Compound  Symmetry  Method  Shear modulus [GPa]  Young's modulus (Y) [GPa]  Poisson's ratio  Volumetric mass density [g/cm3]  Hydrostatic bulk modulus [GPa]  A^U
Ca2Ir4Ge3Sb  P-4m2  r2SCAN  42.3  115  0.37  10.5  143  0.24